Relaxed structures from a DFT study of interstitial O near the interface of amorphous HfO2 on monolayer MoS2

They can include metastable forms and reference structures, such as a clean host or a free molecule. Learned potentials proposed many of the starting structures, and made any amorphous part.

A periodic cell (H8Hf46Mo16O97S32), relaxed in r2SCAN+rVV10:
199
Lattice="12.6898 0 0 0 10.9897 0 0 0 19.6023" pbc="T T T"
O 0.632 3.8 0.976
S 11.964 4.537 1.209
S 10.801 7.084 1.441
S 12.485 9.763 1.448
S 1.454 1.397 1.476
S 7.676 1.524 1.532
S 10.876 1.529 1.489
S 3.103 4.253 1.515
S 6.125 4.257 1.547
S 9.188 4.255 1.508
S 1.368 7.003 1.452
S 4.533 7.029 1.544
S 7.665 7.016 1.509
S 2.991 9.744 1.508
S 9.268 9.803 1.494
S 4.558 1.505 1.552
S 6.108 9.777 1.556
Mo 1.451 3.296 2.918
Mo 12.482 0.6 3.013
Mo 10.806 3.362 3.022
Mo 2.939 6.081 3.047
Mo 9.266 6.11 3.046
Mo 12.409 6.166 2.973
Mo 1.374 8.83 3.023
Mo 10.878 8.864 3.01
Mo 2.97 0.565 3.091
Mo 6.122 0.598 3.119
Mo 9.286 0.617 3.058
Mo 4.571 3.337 3.117
Mo 7.688 3.354 3.107
Mo 6.111 6.096 3.093
Mo 4.536 8.838 3.105
Mo 7.695 8.845 3.066
S 12.507 4.264 4.413
S 1.35 1.535 4.566
S 10.881 1.52 4.6
S 2.917 4.239 4.604
S 9.296 4.294 4.638
S 1.329 6.997 4.58
S 4.506 6.991 4.642
S 7.707 7.024 4.627
S 10.857 7.034 4.568
S 2.924 9.726 4.642
S 9.31 9.746 4.564
S 12.485 9.753 4.552
S 4.53 1.5 4.682
S 7.719 1.515 4.661
S 6.127 4.282 4.675
S 6.131 9.742 4.67
H 9.005 10.097 6.687
H 11.234 7.407 6.992
O 2.47 1.993 7.211
H 9.016 3.385 7.158
O 12.049 2.556 7.331
O 11.872 10.633 7.259
H 6.282 5.398 7.423
O 12.12 7.483 7.37
O 9.125 10.777 7.359
Hf 10.711 1.175 7.548
O 6.698 6.271 7.541
O 1.58 4.732 7.608
O 3.628 6.59 7.621
O 5.309 3.84 7.778
O 4.289 9.76 7.813
O 8.942 2.782 7.918
O 1.884 9.745 7.958
Hf 3.08 0.482 8.314
O 5.15 1.055 8.255
Hf 1.027 2.82 8.332
Hf 3.58 4.698 8.268
O 10.997 4.958 8.345
Hf 12.638 9.26 8.402
O 7.549 8.944 8.472
Hf 0.086 5.785 8.565
Hf 3.236 8.187 8.63
Hf 6.572 2.555 8.654
Hf 5.96 10.176 8.843
O 1.28 7.478 9.056
O 7.48 0.642 9.248
O 1.018 1.077 9.292
Hf 7.186 7.009 9.257
O 10.457 0.685 9.442
O 9.094 6.396 9.423
O 10.687 8.814 9.406
Hf 9.083 10.029 9.404
O 2.962 3.159 9.571
O 7.456 4.367 9.554
Hf 9.591 4.365 9.611
O 5.28 8.052 9.569
O 0.571 4.221 9.898
O 3.685 5.516 10.151
O 3.147 0.141 10.318
O 12.178 6.511 10.444
O 0.421 9.669 10.355
O 5.929 2.503 10.517
O 11.106 3.156 10.581
O 3.041 8.255 10.761
O 8.423 8.503 10.845
O 5.771 10.536 10.777
Hf 10.198 7.317 10.938
O 8.54 2.617 11.011
O 6.483 6.189 11.09
Hf 1.146 0.484 11.188
Hf 0.863 7.902 11.174
Hf 10.295 1.533 11.323
Hf 4.601 6.933 11.297
O 8.861 10.896 11.313
Hf 7.086 1.029 11.425
Hf 2.922 3.956 11.436
O 10.243 5.305 11.38
Hf 6.829 4.126 11.552
Hf 12.187 4.638 11.634
Hf 4.017 10.149 11.855
O 1.498 5.392 11.961
O 1.776 2.263 12.089
O 11.627 8.227 12.128
O 12.031 0.721 12.201
O 4.865 4.215 12.273
O 5.221 8.564 12.486
O 2.051 10.2 12.485
Hf 8.246 9.26 12.76
O 6.843 2.4 13.038
O 8.187 4.644 13.03
O 9.268 7.357 12.986
O 1.499 7.843 13.034
O 4.522 0.584 13.052
O 3.745 6.512 13.134
O 7.122 10.844 13.181
O 9.797 1.658 13.302
O 12.304 3.545 13.369
O 9.942 9.793 13.521
O 2.772 3.988 13.681
O 12.19 6.115 13.652
Hf 1.778 6.031 13.99
Hf 11.17 0.317 14.141
Hf 1.316 2.556 14.143
Hf 11.05 7.904 14.058
O 6.018 5.917 14.187
Hf 8.53 2.985 14.281
Hf 5.017 7.709 14.333
Hf 5.888 0.852 14.448
Hf 4.634 4.431 14.437
Hf 8.052 6.253 14.391
O 7.181 8.283 14.392
Hf 1.596 9.412 14.381
O 12.246 9.549 14.553
O 1.705 0.499 14.664
O 3.551 9.062 14.837
O 4.778 2.467 15.129
O 9.995 6.137 15.131
Hf 11.568 4.745 15.176
O 12.435 1.715 15.338
O 0.935 4.523 15.337
O 1.361 7.493 15.38
O 7.516 1.758 15.535
O 10.182 3.238 15.461
O 7.809 4.496 15.51
O 3.438 5.798 15.466
O 5.702 10.269 15.671
O 10.167 0.5 15.81
O 9.915 8.68 15.879
O 2.252 2.552 16.114
O 11.985 6.513 16.411
O 5.243 7.763 16.36
O 7.845 6.898 16.473
O 5.284 4.469 16.595
Hf 7.08 8.86 16.583
O 1.638 9.633 16.645
Hf 1.271 0.674 16.709
Hf 3.894 9.475 16.847
Hf 11.218 2.049 17.031
Hf 4.226 2.419 17.092
Hf 10.168 7.079 17.105
O 11.825 4.049 17.167
Hf 0.821 7.691 17.248
O 8.068 10.495 17.17
O 3.336 0.489 17.297
Hf 1.216 3.937 17.315
Hf 7.192 5.038 17.324
O 12.062 0.073 17.396
Hf 3.797 5.95 17.439
Hf 10.248 10.149 17.358
Hf 7.741 1.522 17.502
O 1.623 5.886 17.847
O 3.065 7.877 17.803
O 5.795 1.534 17.916
O 11.601 8.425 17.936
O 0.523 2.155 17.997
O 3.248 3.958 18.047
O 7.817 3.406 18.146
O 5.652 9.385 18.147
O 9.739 1.241 18.193
O 9.168 5.625 18.219
O 8.946 8.473 18.256
O 5.661 6.067 18.514
H 5.85 10.248 18.542
H 9.561 4.834 18.605
H 5.816 6.896 18.984
H 8.805 8.277 19.188

A periodic cell (H8Hf46Mo16O97S32), relaxed in r2SCAN+rVV10:
199
Lattice="12.6898 0 0 0 10.9897 0 0 0 19.6023" pbc="T T T"
S 7.596 1.307 1.534
S 6.003 4.047 1.536
S 9.211 4.042 1.547
S 1.268 6.796 1.548
S 7.603 6.807 1.524
S 10.796 6.792 1.521
S 12.389 9.565 1.535
S 1.262 1.293 1.599
S 4.41 1.305 1.568
S 10.798 1.317 1.583
S 2.828 4.037 1.58
S 12.375 4.041 1.573
S 4.407 6.81 1.561
S 2.854 9.565 1.56
S 6.006 9.56 1.568
S 9.2 9.575 1.555
Mo 2.842 0.387 3.148
Mo 6.014 0.397 3.116
Mo 9.182 0.405 3.108
Mo 12.371 0.376 3.138
Mo 4.432 3.137 3.122
Mo 7.602 3.143 3.086
Mo 10.786 3.154 3.134
Mo 2.847 5.879 3.119
Mo 6.02 5.888 3.085
Mo 9.191 5.891 3.076
Mo 12.371 5.884 3.106
Mo 1.271 8.627 3.102
Mo 4.433 8.635 3.12
Mo 7.598 8.631 3.089
Mo 10.8 8.626 3.074
Mo 1.257 3.128 3.15
S 6.032 4.067 4.65
S 7.608 6.804 4.635
S 10.764 6.801 4.631
S 9.199 9.523 4.611
S 12.374 9.513 4.646
S 1.244 1.287 4.704
S 4.439 1.31 4.69
S 7.594 1.325 4.663
S 10.755 1.309 4.678
S 2.863 4.058 4.693
S 9.176 4.077 4.656
S 12.364 4.08 4.688
S 1.268 6.799 4.67
S 4.45 6.794 4.662
S 2.846 9.529 4.685
S 6.029 9.547 4.675
H 8.995 10.13 6.683
H 11.24 7.469 6.992
H 9.011 3.425 7.142
O 2.493 2.09 7.229
O 12.053 2.603 7.336
O 11.904 10.705 7.258
H 6.279 5.448 7.427
O 12.125 7.551 7.369
O 9.149 10.806 7.353
Hf 10.713 1.222 7.535
O 6.697 6.321 7.543
O 1.59 4.798 7.613
O 3.638 6.646 7.645
O 5.324 3.905 7.797
O 4.307 9.84 7.802
O 8.945 2.836 7.915
O 1.903 9.829 7.955
Hf 3.102 0.565 8.316
O 5.171 1.126 8.26
Hf 1.026 2.89 8.34
Hf 3.59 4.749 8.284
O 11.017 5.024 8.325
Hf 12.657 9.33 8.396
O 7.567 9.002 8.464
Hf 0.102 5.858 8.562
Hf 3.25 8.268 8.613
Hf 6.598 2.62 8.656
Hf 5.98 10.239 8.835
O 1.294 7.558 9.044
O 7.498 0.7 9.244
Hf 7.21 7.067 9.243
O 1.04 1.15 9.297
O 10.462 0.738 9.435
O 9.122 6.465 9.404
O 10.709 8.877 9.403
Hf 9.096 10.086 9.401
O 5.305 8.127 9.549
O 2.97 3.222 9.598
O 7.487 4.434 9.551
Hf 9.618 4.431 9.594
O 0.565 4.288 9.887
O 3.718 5.564 10.172
O 3.173 0.22 10.32
O 0.444 9.751 10.348
O 12.217 6.574 10.45
O 5.954 2.57 10.52
O 11.119 3.217 10.575
O 3.064 8.335 10.736
O 8.444 8.562 10.843
O 5.795 10.593 10.775
Hf 10.222 7.383 10.92
O 8.551 2.674 11.007
O 6.506 6.253 11.076
Hf 1.171 0.568 11.19
Hf 0.888 7.989 11.157
Hf 10.307 1.593 11.306
Hf 4.632 7.018 11.263
O 8.866 10.958 11.312
Hf 7.098 1.093 11.429
O 10.271 5.372 11.361
Hf 2.984 4.005 11.467
Hf 6.869 4.194 11.553
Hf 12.212 4.693 11.636
Hf 4.045 10.227 11.855
O 1.526 5.407 11.981
O 1.801 2.332 12.117
O 11.656 8.301 12.103
O 12.045 0.789 12.181
O 4.919 4.242 12.293
O 5.234 8.63 12.491
O 2.075 10.269 12.475
Hf 8.261 9.328 12.757
O 4.554 0.675 13.036
O 8.242 4.699 13.021
O 9.302 7.422 12.976
O 1.54 7.906 13.014
O 6.872 2.468 13.053
O 3.777 6.552 13.077
O 7.139 10.911 13.191
O 9.829 1.742 13.288
O 12.33 3.601 13.382
O 9.964 9.863 13.497
O 2.834 4.039 13.719
O 12.221 6.182 13.662
Hf 1.819 6.099 13.973
Hf 11.082 7.983 14.022
Hf 11.194 0.39 14.119
O 6.084 5.981 14.132
Hf 1.347 2.643 14.17
Hf 8.561 3.045 14.277
Hf 5.02 7.732 14.317
Hf 4.698 4.502 14.443
Hf 8.11 6.317 14.385
O 7.208 8.347 14.396
Hf 1.625 9.481 14.359
Hf 5.904 0.932 14.454
O 12.282 9.636 14.502
O 1.77 0.582 14.661
O 3.569 9.098 14.827
O 10.082 6.221 15.136
O 4.761 2.529 15.177
Hf 11.63 4.8 15.199
O 12.463 1.757 15.336
O 1 4.614 15.302
O 3.527 5.963 15.415
O 1.3 7.56 15.364
O 7.516 1.845 15.546
O 10.224 3.312 15.472
O 7.907 4.575 15.498
O 5.705 10.34 15.661
O 10.132 0.574 15.756
O 9.997 8.722 15.84
O 2.19 2.609 16.245
O 5.276 7.803 16.357
O 5.409 4.619 16.513
O 7.913 6.956 16.464
O 12.051 6.426 16.594
Hf 7.102 8.897 16.562
O 1.665 9.701 16.601
Hf 1.282 0.701 16.687
Hf 3.942 9.588 16.824
Hf 11.174 2.073 16.988
Hf 4.213 2.489 17.125
Hf 10.23 7.13 17.111
O 8.081 10.539 17.1
O 11.974 3.949 17.17
Hf 0.864 7.788 17.247
O 12.056 0.103 17.271
O 3.347 0.553 17.311
Hf 7.278 5.09 17.318
Hf 10.245 10.195 17.305
Hf 1.322 4.177 17.362
Hf 3.953 6.137 17.399
Hf 7.734 1.558 17.508
O 3.123 8.027 17.799
O 5.796 1.613 17.938
O 1.771 6.052 17.854
O 11.644 8.506 17.901
O 3.417 4.174 17.963
O 7.896 3.437 18.115
O 5.691 9.45 18.125
O 9.739 1.232 18.18
O 9.247 5.67 18.223
O 8.989 8.537 18.227
O 0.357 1.836 18.274
O 5.789 6.143 18.512
H 5.891 10.299 18.545
H 9.62 4.899 18.666
O 1.199 2.868 18.875
H 5.981 6.898 19.08
H 8.888 8.453 19.181

A periodic cell (H8Hf46Mo16O97S32), relaxed in r2SCAN+rVV10:
199
Lattice="12.6898 0 0 0 10.9897 0 0 0 19.6023" pbc="T T T"
O 12.36 4.929 1.016
S 12.324 3.387 1.278
S 2.799 3.963 1.528
S 5.97 3.978 1.514
S 9.167 3.966 1.502
S 4.39 6.757 1.547
S 7.555 6.752 1.514
S 1.303 6.868 1.497
S 10.686 6.859 1.478
S 12.346 9.507 1.543
S 1.274 1.133 1.553
S 10.702 1.142 1.57
S 4.395 1.225 1.573
S 7.554 1.225 1.554
S 2.854 9.506 1.569
S 5.976 9.488 1.59
S 9.126 9.514 1.587
Mo 12.339 5.92 2.919
Mo 9.166 5.823 3.028
Mo 5.979 0.326 3.137
Mo 9.126 0.318 3.147
Mo 12.337 0.303 3.133
Mo 1.258 2.984 3.069
Mo 10.707 3.006 3.062
Mo 4.398 3.075 3.098
Mo 7.564 3.081 3.073
Mo 2.799 5.816 3.059
Mo 5.984 5.811 3.072
Mo 1.254 8.594 3.105
Mo 4.404 8.563 3.136
Mo 7.553 8.553 3.118
Mo 10.743 8.589 3.089
Mo 2.826 0.307 3.157
S 12.331 4.052 4.453
S 2.801 3.99 4.641
S 5.991 3.999 4.636
S 9.161 4.007 4.617
S 1.196 6.716 4.598
S 4.393 6.696 4.641
S 7.589 6.7 4.624
S 10.77 6.711 4.571
S 1.214 1.222 4.694
S 10.728 1.239 4.685
S 4.405 1.264 4.694
S 7.549 1.28 4.683
S 9.146 9.44 4.656
S 2.824 9.46 4.707
S 5.989 9.472 4.703
S 12.341 9.457 4.658
H 9.019 10.148 6.694
H 11.241 7.478 7.005
H 9.038 3.445 7.148
O 2.491 2.079 7.199
O 12.076 2.624 7.303
O 11.928 10.718 7.265
H 6.302 5.482 7.436
O 12.134 7.561 7.362
O 9.174 10.83 7.359
Hf 10.742 1.24 7.543
O 1.611 4.817 7.598
O 6.704 6.36 7.558
O 3.65 6.684 7.629
O 5.341 3.934 7.784
O 4.322 9.857 7.809
O 8.963 2.857 7.92
O 1.918 9.84 7.964
Hf 3.114 0.578 8.312
O 5.185 1.149 8.253
Hf 1.048 2.906 8.314
Hf 3.61 4.788 8.27
O 11.033 5.035 8.336
Hf 12.671 9.336 8.403
O 7.58 9.03 8.473
Hf 0.117 5.872 8.556
Hf 3.267 8.286 8.632
Hf 6.608 2.644 8.652
Hf 5.994 10.266 8.842
O 1.308 7.568 9.046
O 7.517 0.727 9.243
O 1.055 1.174 9.29
Hf 7.221 7.098 9.263
O 10.491 0.759 9.443
O 9.132 6.482 9.418
O 10.724 8.895 9.406
Hf 9.118 10.109 9.406
O 2.996 3.248 9.564
Hf 9.625 4.448 9.604
O 7.491 4.458 9.553
O 5.313 8.148 9.572
O 0.605 4.308 9.886
O 3.725 5.603 10.153
O 3.184 0.232 10.315
O 12.213 6.595 10.438
O 0.459 9.757 10.353
O 5.968 2.592 10.517
O 11.145 3.239 10.569
O 3.071 8.343 10.758
O 8.46 8.588 10.847
O 5.807 10.63 10.775
Hf 10.235 7.4 10.937
O 8.581 2.706 11.003
O 6.518 6.282 11.093
Hf 1.185 0.574 11.181
Hf 0.896 7.987 11.171
Hf 10.333 1.619 11.315
Hf 4.636 7.028 11.295
O 8.896 10.983 11.313
Hf 7.125 1.118 11.422
Hf 2.966 4.044 11.431
O 10.28 5.387 11.374
Hf 6.869 4.217 11.551
Hf 12.226 4.722 11.624
Hf 4.057 10.246 11.855
O 1.538 5.484 11.952
O 1.816 2.354 12.082
O 11.665 8.317 12.122
O 12.072 0.815 12.194
O 4.909 4.308 12.272
O 5.259 8.659 12.483
O 2.093 10.299 12.483
Hf 8.291 9.354 12.76
O 4.564 0.683 13.047
O 6.889 2.491 13.034
O 8.226 4.738 13.027
O 9.312 7.449 12.986
O 1.538 7.941 13.027
O 3.789 6.608 13.136
O 7.162 10.934 13.177
O 9.839 1.751 13.297
O 12.342 3.634 13.359
O 9.987 9.89 13.518
O 12.23 6.209 13.643
O 2.817 4.082 13.67
Hf 1.823 6.129 13.98
Hf 11.218 0.414 14.132
Hf 1.362 2.651 14.13
Hf 11.096 7.997 14.056
O 6.061 6.014 14.188
Hf 8.574 3.079 14.277
Hf 5.064 7.808 14.332
Hf 5.933 0.948 14.444
Hf 4.677 4.529 14.434
Hf 8.095 6.346 14.391
O 7.226 8.378 14.392
Hf 1.64 9.51 14.377
O 12.291 9.646 14.548
O 1.752 0.598 14.659
O 3.596 9.159 14.832
O 4.832 2.568 15.127
O 10.039 6.228 15.129
Hf 11.608 4.838 15.164
O 12.487 1.816 15.339
O 0.978 4.622 15.311
O 1.406 7.591 15.372
O 7.563 1.85 15.531
O 10.227 3.329 15.457
O 7.856 4.59 15.509
O 3.478 5.889 15.467
O 5.749 10.361 15.66
O 10.224 0.597 15.807
O 9.972 8.769 15.87
O 2.313 2.658 16.093
O 12.032 6.608 16.404
O 5.287 7.861 16.363
O 7.896 6.995 16.474
O 5.332 4.569 16.594
Hf 7.124 8.958 16.583
O 1.682 9.735 16.638
Hf 1.325 0.78 16.706
Hf 3.938 9.577 16.841
Hf 11.269 2.15 17.031
Hf 4.277 2.524 17.09
Hf 10.216 7.168 17.105
O 11.88 4.145 17.152
Hf 0.869 7.79 17.239
O 8.124 10.59 17.158
O 3.384 0.592 17.288
Hf 1.274 4.05 17.278
Hf 7.242 5.132 17.325
Hf 10.306 10.242 17.34
O 12.115 0.186 17.408
Hf 3.851 6.057 17.439
Hf 7.787 1.615 17.498
O 1.681 5.989 17.83
O 3.111 7.983 17.802
O 5.839 1.622 17.913
O 11.65 8.525 17.926
O 0.606 2.274 17.997
O 3.297 4.064 18.043
O 7.849 3.495 18.146
O 5.697 9.515 18.137
O 9.786 1.351 18.189
O 9.218 5.708 18.218
O 9.002 8.571 18.244
O 5.718 6.163 18.51
H 5.884 10.393 18.503
H 9.605 4.924 18.625
H 5.886 6.973 19.007
H 8.891 8.445 19.192

A periodic cell (H8Hf46Mo16O97S32), relaxed in r2SCAN+rVV10:
199
Lattice="12.6898 0 0 0 10.9897 0 0 0 19.6023" pbc="T T T"
S 7.574 1.345 1.535
S 5.984 4.085 1.531
S 9.188 4.08 1.543
S 1.248 6.838 1.537
S 7.582 6.847 1.519
S 10.772 6.834 1.514
S 2.832 9.607 1.55
S 12.363 9.606 1.531
S 1.231 1.334 1.592
S 4.391 1.341 1.564
S 10.774 1.353 1.58
S 2.811 4.073 1.568
S 12.36 4.077 1.555
S 4.387 6.851 1.554
S 5.985 9.602 1.562
S 9.176 9.621 1.559
Mo 2.819 0.429 3.138
Mo 5.991 0.436 3.114
Mo 9.16 0.447 3.11
Mo 12.346 0.417 3.136
Mo 1.238 3.167 3.142
Mo 4.412 3.174 3.114
Mo 7.581 3.183 3.084
Mo 10.767 3.191 3.124
Mo 2.826 5.919 3.108
Mo 5.998 5.927 3.079
Mo 9.17 5.93 3.071
Mo 12.353 5.924 3.092
Mo 1.249 8.667 3.093
Mo 4.41 8.676 3.113
Mo 7.576 8.67 3.087
Mo 10.777 8.666 3.071
S 6.008 4.107 4.645
S 7.586 6.842 4.631
S 10.747 6.837 4.623
S 9.176 9.561 4.61
S 12.354 9.551 4.642
S 1.223 1.328 4.697
S 4.414 1.349 4.685
S 7.571 1.365 4.664
S 10.735 1.351 4.679
S 2.843 4.097 4.684
S 9.158 4.115 4.65
S 12.346 4.12 4.676
S 1.247 6.837 4.659
S 4.426 6.834 4.653
S 2.823 9.57 4.676
S 6.005 9.585 4.671
H 8.987 10.146 6.69
H 11.231 7.464 7
O 2.479 2.079 7.225
H 9.008 3.427 7.152
O 12.049 2.608 7.341
O 11.893 10.704 7.274
H 6.275 5.446 7.439
O 12.117 7.546 7.376
O 9.139 10.821 7.362
Hf 10.708 1.229 7.552
O 1.577 4.797 7.615
O 6.689 6.32 7.554
O 3.625 6.652 7.632
O 5.315 3.907 7.795
O 4.292 9.835 7.81
O 8.943 2.837 7.924
O 1.89 9.816 7.962
Hf 3.083 0.556 8.32
O 5.152 1.124 8.265
Hf 1.025 2.888 8.344
Hf 3.58 4.755 8.275
O 11.006 5.025 8.337
Hf 12.645 9.324 8.408
O 7.551 9.013 8.467
Hf 0.092 5.856 8.57
Hf 3.24 8.259 8.626
Hf 6.58 2.618 8.665
Hf 5.96 10.245 8.846
O 1.287 7.548 9.059
Hf 7.196 7.084 9.248
O 7.481 0.704 9.254
O 1.036 1.141 9.293
O 9.102 6.463 9.412
O 10.692 8.882 9.407
Hf 9.082 10.095 9.408
O 10.449 0.747 9.451
O 2.962 3.228 9.587
O 7.474 4.414 9.56
Hf 9.602 4.434 9.601
O 5.287 8.125 9.557
O 0.564 4.285 9.903
O 3.687 5.581 10.156
O 3.16 0.204 10.326
O 0.435 9.74 10.357
O 5.933 2.568 10.529
O 12.194 6.576 10.452
O 11.1 3.219 10.584
O 3.054 8.329 10.761
O 8.428 8.569 10.844
O 5.769 10.604 10.782
Hf 10.208 7.385 10.925
O 8.529 2.67 11.043
O 6.497 6.248 11.071
Hf 1.166 0.557 11.188
Hf 0.878 7.975 11.179
Hf 10.281 1.6 11.326
Hf 4.619 7 11.276
O 8.851 10.963 11.319
Hf 7.075 1.091 11.444
O 10.254 5.374 11.368
Hf 2.942 4.025 11.457
Hf 6.835 4.194 11.557
Hf 12.192 4.699 11.639
Hf 4.023 10.199 11.862
O 1.501 5.457 11.978
O 1.782 2.336 12.091
O 11.643 8.304 12.111
O 12.036 0.794 12.184
O 4.879 4.27 12.276
O 5.266 8.626 12.467
O 2.058 10.27 12.489
Hf 8.248 9.333 12.758
O 8.224 4.685 13.021
O 9.297 7.418 12.968
O 1.503 7.925 13.046
O 4.52 0.636 13.07
O 6.825 2.462 13.074
O 3.766 6.584 13.098
O 7.128 10.919 13.2
O 9.82 1.736 13.322
O 12.31 3.621 13.387
O 9.955 9.87 13.503
O 2.795 4.052 13.691
O 12.189 6.189 13.682
Hf 1.815 6.122 13.983
Hf 11.053 8.001 14.027
Hf 11.226 0.389 14.108
Hf 1.324 2.627 14.149
O 6.069 5.955 14.13
Hf 8.506 3.025 14.275
Hf 5.069 7.74 14.299
Hf 8.104 6.294 14.379
O 7.239 8.299 14.371
Hf 1.606 9.509 14.399
Hf 5.855 0.907 14.484
Hf 4.662 4.487 14.467
O 12.257 9.633 14.533
O 1.693 0.585 14.649
O 3.553 9.037 14.787
O 10.073 6.246 15.146
O 4.805 2.558 15.199
Hf 11.617 4.834 15.2
O 0.967 4.652 15.323
O 12.436 1.781 15.363
O 3.465 5.907 15.441
O 1.254 7.563 15.39
O 10.197 3.351 15.458
O 7.883 4.558 15.504
O 7.515 1.797 15.572
O 5.8 10.208 15.574
O 10.184 0.513 15.779
O 9.97 8.74 15.877
O 2.22 2.654 16.091
O 5.293 7.754 16.337
O 5.385 4.663 16.538
O 7.924 6.948 16.478
Hf 7.143 8.895 16.544
O 1.638 9.733 16.637
O 12.019 6.362 16.682
O 3.581 0.45 16.765
Hf 1.342 0.778 16.759
Hf 3.983 9.488 16.759
Hf 11.04 2.103 16.929
Hf 10.217 7.138 17.125
Hf 4.147 2.389 17.168
O 8.112 10.517 17.162
O 12.008 3.833 17.267
Hf 1.33 4.143 17.297
Hf 7.249 5.094 17.325
Hf 0.886 7.781 17.275
Hf 3.928 6.08 17.417
Hf 10.301 10.214 17.36
O 12.092 0.363 17.518
Hf 7.674 1.533 17.546
O 3.092 7.984 17.788
O 11.686 8.577 17.847
O 1.741 6.01 17.884
O 5.749 1.559 18.009
O 3.349 4.124 17.97
O 7.845 3.425 18.109
O 5.712 9.411 18.094
O 9.684 1.262 18.183
O 9.239 5.657 18.222
O 9.068 8.536 18.289
O 2.332 1.578 18.446
O 1.095 2.375 18.417
O 5.767 6.148 18.54
H 5.892 10.26 18.524
H 9.615 4.9 18.686
H 5.95 6.951 19.042
H 8.944 8.418 19.236
